Calculations on NaRhSeS [R3m] with r²SCAN yield a volume per atom of 19.4 Å^3/atom. Calculations on Ag$_2$PuS$_3$ [Immm] with r²SCAN yield a volume per atom of 20.8 Å^3/atom. With r²SCAN, we obtain for Sc2SeO6 [P321] a volume per atom of 11.1 Å^3/atom. With r2SCAN+U, we obtain for Sr$_2$GdUO$_6$ [Fm$\bar{3}$m] a volume per atom of 16.6 Å^3/atom.